Ga<sub>6</sub>V<sub>5</sub>Nb (P2/m, #10)
functional: r2SCAN
number of electrons in occupied 4d states per Nb atom: 4.4
niobium 4d band centre (filled states only, Fermi level at zero): -2.73 eV
number of electrons in occupied 3d states per V atom: 3.9
vanadium 3d band centre (filled states only, Fermi level at zero): -2.04 eV
number of electrons in occupied 4s states per Ga atom: 1.0
gallium 4s band centre (filled states only, Fermi level at zero): -7.62 eV

Mo<sub>5</sub>V<sub>4</sub>Zr (P4/mmm, #123)
functional: r2SCAN
number of electrons in occupied 4d states per Zr atom: 3.1
zirconium 4d band centre (filled states only, Fermi level at zero): -1.86 eV
number of electrons in occupied 3d states per V atom: 3.9
vanadium 3d band centre (filled states only, Fermi level at zero): -1.58 eV
number of electrons in occupied 4d states per Mo atom: 5.4
molybdenum 4d band centre (filled states only, Fermi level at zero): -2.04 eV

Ga<sub>3</sub>PdSr<sub>3</sub> (C2/m, #12)
functional: r2SCAN
number of electrons in occupied 4d states per Pd atom: 9.4
palladium 4d band centre (filled states only, Fermi level at zero): -3.16 eV
number of electrons in occupied 4s states per Ga atom: 1.5
gallium 4s band centre (filled states only, Fermi level at zero): -5.93 eV
number of electrons in occupied 4p states per Ga atom: 2.7
gallium 4p band centre (filled states only, Fermi level at zero): -1.58 eV

Ga<sub>4</sub>InBa<sub>3</sub> (C2/m, #12)
functional: r2SCAN
number of electrons in occupied 5p states per Ba atom: 5.9
barium 5p band centre (filled states only, Fermi level at zero): -13.93 eV
number of electrons in occupied 5s states per In atom: 1.7
indium 5s band centre (filled states only, Fermi level at zero): -5.09 eV
number of electrons in occupied 5p states per In atom: 2.5
indium 5p band centre (filled states only, Fermi level at zero): -0.96 eV

Sc2CrB6 (Pbam)
functional: r2SCAN
number of electrons in occupied 3d states per Sc atom: 1.8
scandium 3d band centre (filled states only, Fermi level at zero): -2.96 eV
number of electrons in occupied 3d states per Cr atom: 5.0
chromium 3d band centre (filled states only, Fermi level at zero): -2.25 eV
number of electrons in occupied 2p states per B atom: 2.6
boron 2p band centre (filled states only, Fermi level at zero): -4.16 eV

Ta<sub>2</sub>TiBa<sub>3</sub>O<sub>9</sub> (P-1, #2)
functional: r2SCAN+U
number of electrons in occupied 5p states per Ba atom: 5.9
barium 5p band centre (filled states only, Fermi level at zero): -13.84 eV
number of electrons in occupied 3d states per Ti atom: 2.4
titanium 3d band centre (filled states only, Fermi level at zero): -2.38 eV
number of electrons in occupied 5d states per Ta atom: 2.4
tantalum 5d band centre (filled states only, Fermi level at zero): -6.64 eV

Bi<sub>2</sub>SrAs<sub>2</sub> (R-3m, #166)
functional: r2SCAN+rVV10
number of electrons in occupied 6s states per Bi atom: 1.9
bismuth 6s band centre (filled states only, Fermi level at zero): -11.34 eV
number of electrons in occupied 6p states per Bi atom: 2.9
bismuth 6p band centre (filled states only, Fermi level at zero): -3.58 eV
number of electrons in occupied 4s states per As atom: 1.8
arsenic 4s band centre (filled states only, Fermi level at zero): -10.97 eV

C3H4AgN3 (#33)
functional: r2SCAN+rVV10
number of electrons in occupied 4d states per Ag atom: 9.8
occupied Ag 4d band center relative to the valence band maximum: -1.61 eV
number of electrons in occupied 2p states per C atom: 2.6
occupied C 2p band center relative to the valence band maximum: -5.47 eV
number of electrons in occupied 2p states per N atom: 3.6
occupied N 2p band center relative to the valence band maximum: -4.35 eV

In<sub>2</sub>Rh<sub>2</sub>Ba (P4/nmm, #129)
functional: r2SCAN
number of electrons in occupied 5p states per Ba atom: 5.9
barium 5p band centre (filled states only, Fermi level at zero): -13.33 eV
number of electrons in occupied 4d states per Rh atom: 8.6
rhodium 4d band centre (filled states only, Fermi level at zero): -1.82 eV
number of electrons in occupied 5s states per In atom: 1.3
indium 5s band centre (filled states only, Fermi level at zero): -5.67 eV

KMg<sub>3</sub>PdAs<sub>3</sub>O<sub>12</sub> (C2/c, #15)
functional: r2SCAN
number of electrons in occupied 4p states per As atom: 1.2
occupied As 4p band center relative to the valence band maximum: -6.44 eV
number of electrons in occupied 2p states per O atom: 5.1
occupied O 2p band center relative to the valence band maximum: -4.17 eV

alluaudite-like NaCo3H2As3O12
functional: r2SCAN+U
number of electrons in occupied 4p states per As atom: 1.2
occupied As 4p band center relative to the valence band maximum: -5.67 eV
number of electrons in occupied 2p states per O atom: 5.1
occupied O 2p band center relative to the valence band maximum: -3.51 eV

C8H9NO6 (P-1)
functional: r2SCAN+rVV10
number of electrons in occupied 2p states per C atom: 2.5
occupied C 2p band center relative to the valence band maximum: -5.75 eV
number of electrons in occupied 1s states per H atom: 0.6
occupied H 1s band center relative to the valence band maximum: -6.88 eV
number of electrons in occupied 2p states per O atom: 4.7
occupied O 2p band center relative to the valence band maximum: -4.38 eV